Computed values

LDA gives a freestanding sheet of O3-cobalt dioxide (2-layer) a total magnetic moment per atom of 0.28 μB/atom.
rVV10 gives the point defect Sb(Se) (site 8 of 9) in Nb4MoSSe9 (R3m) (x_Sb = 11.1%) a unit-cell parameter a of 3.435 angstrom, a c-axis lattice parameter of 98.89 angstrom, an average of the 3 shortest interatomic distances from the doping site of 3.043 angstrom and a per-atom volume change ΔV/V_0 of 1.241 %.
HSE06 gives S substituting for O (2-fold site) in CaGa2As2O7 (R32) (14.3% S) a unit-cell parameter a of 5.203 angstrom, a c-axis lattice parameter of 25.98 angstrom, an average of the 2 shortest interatomic distances from the doping site of 2.227 angstrom and a per-atom volume change ΔV/V_0 of 10.07 %.
mBEEF gives the point defect Te(Se) (3-fold site) in a sheet of SbSe2 (1 out of 48) a valence band maximum below the vacuum level of 5.43 eV.
r2SCAN gives Fe3RhPd2(100) surface (Cmmm) (t_film = 5.7 Å) (remark: doubtful: it includes the strain energy of another functional's geometry) an E_surf of 2.02 J m-2.
Experiment gives AlP (cubic, F-43m) a formation enthalpy of -164.4 kJ/mol (298 K). r²SCAN-L predicts that NiAs-type AlP (P63/mmc) has a heat of formation of -0.42 eV atom⁻¹.
r²SCAN+D3(BJ) gives Ga substituting for Si in Ge3SiC4 (Pm) (1 in 4) an electronic density of states near the Fermi level (within about 0.4 eV) of 0.227 states/eV per atom.
optB88-vdW gives the neutral point defect In(W) in WInO4 (Cmmm) (24-atom cell, chemical potentials of the pure elements) (remark: doubtful: it includes the strain energy of another functional's geometry) a defect formation energy of 1.59 eV.
OFR2 predicts that SrMgPt2Si2 (P-3m1) has an electronic density of states near the Fermi level (within about 0.4 eV) of 0.382 states/eV per atom.
PBEsol predicts that the point defect P(N) in Ti3AuN (Cmcm) (1 out of 6) has an electronic density of states near the Fermi level (within about 0.4 eV) of 0.769 states/eV per atom.
WC gives CaInAs(100) surface (P4/nmm) (t_film = 12.5 Å) (remark: doubtful) a work function φ of 3.74 eV.
DD-r²SCANH predicts that GeSi11 (Fmm2) has a calculated largest E_g near the Fermi energy of 0.766 eV and a calculated occupied-unoccupied gap of 0.766 eV.
HSE06 predicts that W2TiSi2C5 (R3m) has an electronic density of states near the Fermi level (within about 0.4 eV) of 0.280 states/eV per atom.
MACE-MPA-0+D3(BJ) (machine-learned potential) predicts that the point defect Sb(P) (next to 4 In) in InGaPAs (P-4m2) (1 out of 8) has a substitution energy of 0.61 eV.
PBEsol gives the point defect Ca(Sr) (site 2 of 2) in BaSr2Cu (R3m) (1 out of 14) a substitution energy of 0.02 eV.
r2SCAN predicts that the point defect Ge(P) (site 1 of 2) in B7P2As3Sb2 (R3m) (1 out of 6) has a unit-cell parameter a of 3.441 angstrom, a c-axis lattice parameter of 59.03 angstrom, an average of the 4 shortest interatomic distances from the doping site of 2.131 angstrom and a per-atom volume change ΔV/V_0 of 0.534 %.